Simulation summary

According to DFT-HSE06, Ca₂PtAu (Amm2) (remark: doubtful: it includes the strain energy of another functional's geometry) has a formation energy of -0.85 eV per atom. According to r²SCAN+D3(BJ)-ATM, NbMo₂In₉ (Fmmm) has a formation energy of 0.13 eV per atom. At the DFT-PBEsol level, Ge₂AlTaO₆ (Pmm2) shows a formation energy of -2.15 eV per atom. At the DFT-HSE06 level, MgLaSn (P4/nmm) (remark: doubtful: it includes the strain energy of another functional's geometry) shows a formation energy of -0.69 eV per atom. According to DFT-HSE06, Sr₆GeO₈ (Fm-3m) has a formation energy of -2.58 eV per atom. At the DFT-r2SCAN level, ScCuSnS₃ (Cmc2₁) shows a formation energy of -1.15 eV per atom. According to MACE-MPA-0 (machine-learned potential), Nb3Ta2Mo4 (P-3m1) has a formation energy of -0.14 eV per atom. At the rev-vdW-DF2 level, Pb₄CdSe₂Te₃ (R3m) shows a formation energy of -0.44 eV per atom. According to rVV10, Mo₂Ga (I4/mmm) has a formation energy of -0.03 eV per atom. At the r²SCAN+rVV10 level, Pd₉CdIn₂ (P-3m1) shows a formation energy of -0.42 eV per atom. At the r²SCAN+SOC level, Au₂Ge₂BiSb (Pm) shows a formation energy of 0.11 eV per atom. According to DFT-HSE06, Nb₂Ir₃ (Immm) has a formation energy of -0.60 eV per atom. According to WC, LaSc2NO2 (P-3m1) has a formation energy of -2.74 eV per atom. According to MS2, Ag₂CdSiSe₄ (I-42m) (remark: doubtful: it includes the strain energy of another functional's geometry) has a formation energy of -0.28 eV per atom. According to optB88-vdW, BaCd₂F₆ (Immm) has a formation energy of -2.97 eV per atom. According to r²SCAN+D3(BJ), YTiRu₂ (P4/mmm) has a formation energy of -0.53 eV per atom.